Simulation summary

| formula | space group | method | energy above hull [meV/atom] | density [g/cm³] |
|---|---|---|---|---|
| KCuGaF$_6$ | Pnma | r²SCAN+U | 0.0 | 3.96 |